{"formula": "MgO", "case": "+2% biaxial strain parallel to (110)", "xc": "PET-OMat-S (machine-learned potential)", "energy difference ΔE with respect to the unstrained lattice [meV per atom]": 8.347, "average in-plane stress (σ_xx + σ_yy)/2 (tensile > 0) [GPa]": 6.763}
{"formula": "ZrNbCN", "sg": "P3m1", "case": "on the lattice of VNbCN", "xc": "DFT-r2SCAN", "density of states within about 0.2 eV of the Fermi energy [states/eV per atom]": 0.183, "average v_F [10⁵ m/s]": 5.596, "direction-averaged ω_p [eV]": 4.216, "bare in-plane plasma frequency ω_p,ab [eV]": 3.768, "Drude ħω_p (c-axis component) [eV]": 4.995, "product of resistivity and electron mean free path, averaged over directions [10⁻¹⁶ Ω m²]": 17.84}
{"formula": "ordered Sc0.5Al0.5N", "sg": "R-3m, rhombohedral", "xc": "DFT (LDA)", "electron band mass [m_e]": 0.35}
{"formula": "ordered Ga0.5Al0.5N", "sg": "P3m1, trigonal", "case": "ε_biax = +2% in the (11-20) plane, all other strains zero", "xc": "PBE+D3", "hole conductivity effective mass (directional harmonic mean) [m_e]": 0.552, "energy difference ΔE with respect to the unstrained lattice [meV per atom]": 11.97, "average in-plane stress (σ_xx + σ_yy)/2 (tensile > 0) [GPa]": 8.522}
{"formula": "hcp Y", "xc": "DFT-r2SCAN", "room-temperature resistivity [μΩ-cm]": 61, "measured": "resistivity 58.8 μΩ cm (273 K, electrical conductivity)"}
{"formula": "Br4K2Pt", "sg": "P4/mmm, tetragonal", "case": "+1% biaxial strain parallel to (001)", "xc": "DFT-PBEsol", "frequency of the lowest Γ-point optical mode (negative values denote imaginary frequencies) [cm^-1]": 46.13}
{"formula": "In2Ni3Pd", "sg": "P-6m2, hexagonal", "xc": "MACE-MPA-0 (machine-learned potential)", "remark": "without LO-TO splitting", "top zone-centre optical mode [cm^-1]": 243}
{"formula": "PtAlCu2", "sg": "I-4m2", "xc": "DFT-PBEsol", "product of resistivity and electron mean free path, averaged over directions [10⁻¹⁶ Ω m²]": 9.181, "ab-plane ρ × λ [10⁻¹⁶ Ω m²]": 11.37, "(ρλ)_c [10⁻¹⁶ Ω m²]": 6.632, "Poisson's ratio ν_H in the Hill approximation": 0.359, "polycrystalline longitudinal elastic wave velocity v_l [km/s]": 4.842, "isotropic aggregate V_S [km/s]": 2.269}